When WSeTe (R3m) is calculated with PBE+D3(BJ), the theoretical band gap is 0.72 eV.